DFT results

CdMg2S2Se (R3m), 8 GPa / HISS / calculated minimum direct band gap: 3.315 eV
WOCl4 (P-1) / HSE06+D3(BJ) / calculated minimum direct band gap: 3.001 eV
GaN (R3m) / CAM-B3LYP / calculated minimum direct band gap: 6.146 eV [expt.: GaN (P63mc): band gap = 3.5 eV (bulk)]
Ca3SnF2 (Cmcm), ε_biax = +1.6% in the (001) plane / r2SCAN / calculated minimum direct band gap: 1.346 eV
Mg3BN3 (P4/mmm), at 4 GPa / HSE06 / calculated minimum direct band gap: 1.549 eV
PbClI (P3m1) / rVV10 / calculated minimum direct band gap: 2.350 eV
CaCdH2O2F2 (Pm) / r2SCAN+D3(BJ)-ATM / calculated minimum direct band gap: 3.888 eV
B5N3PAs (Imm2), 2 GPa / HSE06 / calculated minimum direct band gap: 1.279 eV
AgPbBr3 (Pm), (001) biaxial strain, ε∥ = +2.4%, ε⊥ = 0 / PBEsol / calculated minimum direct band gap: 2.098 eV
CaIn2O4 (Cmcm) / r2SCAN+D4 / calculated minimum direct band gap: 2.463 eV [expt.: CaIn2O4 (Pnma): band gap = 3.2 eV (powder, approximate, RuO2-loaded photocatalyst)]
MgAgCl3 (R-3), ε_biax = +3% in the (0001) plane / r2SCAN (remark: doubtful: the cell's symmetry or starting geometry may have kept it from a lower structure) / calculated minimum direct band gap: 3.787 eV
InBNP (P3m1), at 7.5 GPa / HSE06 / calculated minimum direct band gap: 0.844 eV